formula; space group; functional; G [GPa]; Young's modulus (Y) [GPa]
Li2MgPtTi2O8; P43212; DFT (r2SCAN); 61; 155
W2As3TeSe3; P312; r²SCAN+rVV10; 17; 44